DFT results

crystal; symmetry; functional; remark; result
KLaSi2O6; Fm-3m; PBEsol+U; doubtful; harmonic average of the effective mass of holes over crystal directions 0.965 mₑ
zinc gallium oxide; Imma; EV93; doubtful; harmonic average of the effective mass of holes over crystal directions 1.865 mₑ
MgLi2TiSe4; I-4; PBEsol; -; "harmonic average of the effective mass of holes over crystal directions 1.169 mₑ; shear modulus (VRH average) 9.70 GPa; polycrystalline Young's modulus (Hill) 26.48 GPa; single-crystal elastic constant C11 43.11 GPa; single-crystal elastic constant C12 25.71 GPa; single-crystal elastic constant C13 29.04 GPa"
Hg2Te2SeS3; Cm; r²SCAN+D4; -; harmonic average of the effective mass of holes over crystal directions 0.665 mₑ
CoBa2I6; C2/m; r²SCAN+rVV10; -; "harmonic average of the effective mass of holes over crystal directions 1.440 mₑ; largest on-site spin moment 2.565 μB"
Na3AgLi2Sb2; P3m1; r2SCAN; -; "harmonic average of the effective mass of holes over crystal directions 0.221 mₑ; highest Γ-point phonon frequency of the simulation cell 342.4 cm-1"
In2SiGeS6; Cm; SG4; doubtful; harmonic average of the effective mass of holes over crystal directions 0.664 mₑ
Ba3SiSe2S2O; Cm; r²SCAN+D3(BJ)-ATM; doubtful; harmonic average of the effective mass of holes over crystal directions 0.756 mₑ
K2AcScSe4; P2/m; r2SCAN; -; harmonic average of the effective mass of holes over crystal directions 0.529 mₑ
BaCa3CdTe5; Cm; AM05; -; harmonic average of the effective mass of holes over crystal directions 0.353 mₑ
HfCl2IBr; Pc; r²SCAN+rVV10; -; "harmonic average of the effective mass of holes over crystal directions 1.832 mₑ; HfCl2Br2–HfCl2I2 mixing energy (P2/c endmembers as reference) 4.184 meV per atom"
SbAlSe3; R3m; r²SCAN+D3(BJ); -; harmonic average of the effective mass of holes over crystal directions 0.452 mₑ
Ba2Mg2As2O; I4/mmm; r2SCAN; -; harmonic average of the effective mass of holes over crystal directions 0.519 mₑ
Sc2Y3AlN6; Cmmm; EV93; -; harmonic average of the effective mass of holes over crystal directions 0.387 mₑ
PbSb2SnO6; R3; PBEsol; -; harmonic average of the effective mass of holes over crystal directions 1.335 mₑ
PbMnBr2I2; C2/m; HSE06+D3(BJ); doubtful; harmonic average of the effective mass of holes over crystal directions 0.535 mₑ